Simulation summary

hexagonal CsCoCl3 (cesium cobalt trichloride) [P63/mmc] | r2SCAN+U+rVV10 | net magnetic moment 0.00 μB/atom
monoclinic CsTlSe [C2/m] | r2SCAN+rVV10 | density 6.23 g/cm³ | energy above competing phases -70 meV/atom | cohesive energy 2.89 eV/atom
orthorhombic KNO3 (potassium nitrate) [Pccn] | PBE | density 2.18 g/cm³ | energy above competing phases 23 meV/atom | cohesive energy 4.09 eV/atom; vs observed: KNO3 (Pnma): cohesive energy = 1804.1 kJ/mol (298 K); KNO3 (orthorhombic, Pnma): density = 2.109 g/cm³ (289 K)
orthorhombic Ba2SnOS3 [Ama2] | G0W0 from r2SCAN, before the exciton | calculated band gap by G0W0, before the exciton 4.47 eV
Th [Fm-3m], no spin | r2SCAN | shear modulus 42 GPa | Young's modulus 100 GPa; vs observed: Th (Fm-3m): shear modulus = 27.69 GPa (298 K, average of experimental values), Young's modulus = 78.3 GPa (polycrystal, 298 K)
monoclinic CsBC2O6 [C2] | PBE | formation energy -1.74 eV/atom
orthorhombic Ta5Nb6Re3Os4 [Cmmm] | r2SCAN | formation energy -0.34 eV/atom
trigonal KFe3SiO7 [P3] | r2SCAN+U | largest atomic moment 3.96 μB | magnetisation 0.39 T | lead of parallel spins over the best other order -202 meV per magnetic atom